DFT results

Q: What does r²SCAN give for fluorite CoSi2 Σ11 (113)[1-10] STGB containing Ni substituted for Co (1.07 solutes per nm² of boundary) (remark: not checked against measurements; the solute's site lies off the boundary plane)?
A: The E_seg (best site, relative to the matching site in bulk CoSi2, negative if bound) is 0.12 eV.